Computed values

AuAg₉InBi (Amm2, orthorhombic) by r²SCAN => mean separation ⟨d⟩ between bismuth and its 12 closest neighbors 3.052 Å